Calculations on Ge substituting for Al in In2Ga3AlAs6 [P3m1] (1 in 4) with r2SCAN yield an energy of substitution of 1.70 eV.
With PBEsol, we obtain for N substituting for C (next to 6 Zr) in Zr3TaAl2C2 [P3m1] (1 in 8) an energy of substitution of -2.38 eV.
Calculations on Al at the Ge position (site 1 of 2) in ordered Ge0.75Si0.25O2 [C2/m] (substituted fraction x = 1/9) with PBEsol (remark: doubtful) yield an energy of substitution of -1.89 eV.
With r2SCAN, we obtain for Mo at the Ta position (site 2 of 2) in ordered Ta0.75Nb0.25C [Cmmm] (substituted fraction x = 1/12) an energy of substitution of 1.66 eV.
Calculations on Ge at the Sb position in Ga2AlAs2Sb [Pmn21] (substituted fraction x = 1/4) with PET-OMAD-S (machine-learned potential) yield an energy of substitution of 0.55 eV.
Calculations on Sn at the Al position (site 2 of 2) in ordered In0.25Ga0.25Al0.5Sb [P1] (substituted fraction x = 1/8) with PBE (remark: doubtful) yield an energy of substitution of 0.60 eV.
Calculations on Ge substituting for Ga (site 1 of 2) in In2GaAs3 [P3m1] (1 in 6) with SevenNet-0 (machine-learned potential) yield an energy of substitution of 0.68 eV.
With PET-OMat-S (machine-learned potential), we obtain for Ni at the Ir position in Ti2Ru2IrRhAl2 [I4mm] (substituted fraction x = 1/4) an energy of substitution of 0.98 eV.
With PBE, we obtain for Ge at the Sb position in In3As2Sb [I-4m2] (substituted fraction x = 1/5) (remark: doubtful) an energy of substitution of 0.79 eV.
Calculations on Te at the S position (next to 1 Sn and 2 Zr) in ZrSnS4 [P2/m] (substituted fraction x = 1/16) with SevenNet-0+D3(BJ) (machine-learned potential) yield an energy of substitution of 0.84 eV.
With PBEsol, we obtain for Cu at the Mg position (site 3 of 3) in Mg2ZnO3 [P-3m1] (substituted fraction x = 1/16) an energy of substitution of 4.88 eV.
Calculations on Ag substituting for Mg in MgCdSn2O6 [R3] (1 in 4) with PET-OMat-S (machine-learned potential) yield an energy of substitution of 6.17 eV.
Calculations on In at the W position in Nb3W [Fm-3m] (substituted fraction x = 1/8) with PBE yield an energy of substitution of 0.28 eV.
Calculations on Si at the Ga position (4-fold site) in GaAlNAs [P3m1] (substituted fraction x = 1/8) with PBEsol yield an energy of substitution of 0.48 eV.
With PBEsol, we obtain for Fe at the Pd position in Sr2PdO3 [Immm] (substituted fraction x = 1/5) (remark: doubtful) an energy of substitution of -1.63 eV.
Calculations on Ga substituting for Al in InAlAsSb [R3m] (1 in 7) with PET-OMAD-S (machine-learned potential) yield an energy of substitution of 0.20 eV.
With optB88-vdW, we obtain for In substituting for W in NbWSe2Te2 [P-6m2] (1 in 4) (remark: doubtful: it includes the strain energy of another functional's geometry) an energy of substitution of 2.52 eV.
With LDA, we obtain for In at the Ir position in RuIrSi2 [P4/mmm] (substituted fraction x = 1/8) (remark: doubtful: it includes the strain energy of another functional's geometry) an energy of substitution of 3.59 eV.
With MACE-MPA-0 (machine-learned potential), we obtain for C at the N position (next to 4 Hf and 2 Zr) in ordered Hf0.5Zr0.5N [Pmma] (substituted fraction x = 1/16) an energy of substitution of 1.44 eV.
Calculations on Nb substituting for Hf (site 1 of 2) in Hf3C2N [C2/m] (1 in 15) with PBE (remark: doubtful: it includes the strain energy of another functional's geometry) yield an energy of substitution of 1.06 eV.
With PBE+D3(BJ), we obtain for Se at the Te position (3-fold site) in pilsenite (Bi4Te3) [R-3m] (substituted fraction x = 1/12) an energy of substitution of -0.18 eV.
With r2SCAN, we obtain for In at the Ti position in ordered BaZr0.5Ti0.5O3 [Pmm2] (substituted fraction x = 1/4) an energy of substitution of 6.59 eV.
With vdW-DF-cx, we obtain for P at the Se position (site 2 of 3) in ordered In0.25Ga0.75Te0.25Se0.75 [P3m1] (substituted fraction x = 1/12) (remark: doubtful: it includes the strain energy of another functional's geometry) an energy of substitution of 1.78 eV.
With PBE, we obtain for Cl at the C position (next to 6 Hf) in Hf3TaC4 [R-3m] (substituted fraction x = 1/16) an energy of substitution of 1.63 eV.